First-principles data

According to PET-OMat-S (machine-learned potential), V<sub>3</sub>B<sub>4</sub> [Immm] (+2% uniaxial strain along [100], other dimensions held) (remark: without LO-TO splitting) has a maximum zone-center phonon frequency (no LO-TO splitting) of 871 cm⁻¹. At the PET-OMat-S (machine-learned potential) level, BaSrPdSi [R3m] shows an atomic volume of 35.9 Å³/atom. At the GGA-PBEsol level, Mg<sub>2</sub>InNbO<sub>6</sub> [R3] shows a m<sub>h</sub>* (harmonic average over directions) of 1.827 mₑ. According to GGA-PBEsol, Mg<sub>5</sub>CdS<sub>3</sub>Se<sub>3</sub> [Pmm2] has a low-frequency dielectric constant of 20.4. According to WC, fluorite-type PtIn<sub>2</sub> (+2.25% uniaxial strain along [110]) has a lowest optical-branch frequency at the BZ center (negative for an imaginary mode) of 128.6 cm⁻¹. According to HLE17, GaAl<sub>2</sub>P<sub>2</sub>Sb [I-4m2] (remark: doubtful) has an electron effective mass of 0.18 mₑ. At the r2SCAN meta-GGA level, Ca<sub>2</sub>STe [R3m] shows a mass density of 3.565 g cm⁻³, an average nearest-neighbour interatomic distance of 2.972 Å, a unit-cell parameter a of 4.199 Å, a c of 21.95 Å and an average distance from the Ca site to its 6 nearest neighbors of 3.041 Å. At the HSEsol level, HfZn<sub>3</sub>Ga<sub>3</sub> [R-3m] (on the lattice of VZn3Ga3) shows a theoretical bandgap energy of 0.00 eV. At the GGA-PBEsol level, LiZnSO<sub>4</sub>F [C2/c] (remark: without LO-TO splitting) shows a maximum zone-center phonon frequency (no LO-TO splitting) of 1132 cm⁻¹. According to r2SCANh, RbTlPb<sub>2</sub>Cl<sub>6</sub> [R3] (on the lattice of KTlPb2Cl6) has a theoretical minimum vertical band gap of 3.884 eV. According to r2SCAN meta-GGA, Mg2AgInTe4 [I-42m] has a unit-cell parameter a of 6.518 Å, a c of 12.79 Å, a mass density of 4.779 g cm⁻³ and an average nearest-neighbour interatomic distance of 2.801 Å. At the vdW-DF-cx level, Mg2C [Fm-3m] (+1.5% biaxial strain in the (001) plane) shows an atomic volume of 14.2 Å³/atom. At the r2SCAN-L level, MgTiIrZn [F-43m] shows a density of states within about 0.2 eV of the Fermi energy of 0.755 states/eV per atom and an average electron speed at the Fermi level of 3.197 10⁵ m/s. At the DFT-LDA level, ZnO (-1% biaxial strain in the (10-10) plane) shows a strain energy per atom of 1.357 meV/atom and an average in-plane stress (σ<sub>xx</sub> + σ<sub>yy</sub>)/2 (tensile > 0) of -1.870 GPa. According to GGA-PBEsol, cubic Ca<sub>2</sub>Sn has a theoretical minimum vertical band gap of 0.654 eV. Experiment gives Ca2Sn (Pnma) a band gap of 0.9 eV (298 K). At the HSE06 hybrid DFT level, MgHgS<sub>2</sub> [R3m] shows a theoretical bandgap energy of 1.65 eV. At the GGA-PBEsol level, Mg<sub>3</sub>Zn<sub>3</sub>S<sub>2</sub>Te<sub>4</sub> [P1] shows a bulk modulus B of 48 GPa. At the TM level, Ru<sub>7</sub>Al [Fmm2] shows a density of states within about 0.2 eV of the Fermi energy of 0.943 states/eV per atom. According to HSE06 hybrid DFT, Hf<sub>5</sub>TiS<sub>6</sub> [P-62m] (+2% biaxial strain in the (0001) plane) has a theoretical bandgap energy of 0.00 eV. According to r2SCAN meta-GGA, SbGa<sub>3</sub>Se<sub>4</sub>Te<sub>2</sub> [Cm] (remark: without LO-TO splitting) has a maximum zone-center phonon frequency (no LO-TO splitting) of 265 cm⁻¹. According to HSE06 hybrid DFT, CeFeGe<sub>3</sub> [I4mm] has a theoretical bandgap energy of 0.00 eV. Experiment gives CeFeGe3 (I4mm) a band gap of 0 eV (BaNiSn3 type, a metal, no gap). According to MACE-MPA-0 (machine-learned potential), Y2LuGaO [P4/mmm] (at 15 GPa) (remark: without LO-TO splitting) has a maximum zone-center phonon frequency (no LO-TO splitting) of 484 cm⁻¹. At the GGA-PBEsol level, CdZn3S3Se [R3m] shows a C<sub>13</sub> of 43.98 GPa, a C<sub>33</sub> of 130.8 GPa, a C<sub>44</sub> of 22.61 GPa, a Hill-averaged Poisson ratio of 0.327, a v<sub>L</sub> (polycrystal) of 4.721 km/s and a v<sub>t</sub> (polycrystal) of 2.392 km/s. At the OFR2 level, MgHf<sub>2</sub>N [C2/m] shows a theoretical bandgap energy of 0.00 eV. At the DFT-LDA level, Al<sub>8</sub>In [I4/mmm] shows a theoretical bandgap energy of 0.00 eV. At the SCAN+rVV10 level, Pt<sub>2</sub>GeSi [Fm-3m] shows a formation energy per atom of -0.17 eV/atom. According to vdW-DF-cx, PdPt<sub>2</sub>TeS<sub>5</sub> [Cm] has a density of states within about 0.4 eV of the Fermi energy of 0.251 states/eV per atom and a mixing energy relative to Pt<sub>3</sub>TeS<sub>5</sub> and Pd<sub>3</sub>TeS<sub>5</sub> in the Cm structure of -0.553 meV/atom. At the vdW-DF3-opt2 level, Pt<sub>2</sub>AlGa [P4/mmm] shows an atomic volume of 14.8 Å³/atom. At the HSE06 hybrid DFT level, InB<sub>3</sub>As<sub>4</sub> [P-4m2] (remark: doubtful: it includes the strain energy of another functional's geometry) shows a formation energy per atom of 0.06 eV/atom. According to PET-MAD-S 1.6 (machine-learned potential), MnRe<sub>3</sub>Ga<sub>4</sub>Si<sub>4</sub> [I4mm] (+1.5% uniaxial strain along [110]) has a strain energy per atom of 2.584 meV/atom and a uniaxial stress (tension positive) of 4.188 GPa. At the r2SCAN+D3(BJ) level, Cd<sub>6</sub>PtAg [Amm2] shows an atomic volume of 20.1 Å³/atom. At the r2SCAN meta-GGA level, ZrTaSnTe<sub>6</sub> [P3m1] shows a density of states within about 0.2 eV of the Fermi energy of 0.432 states/eV per atom.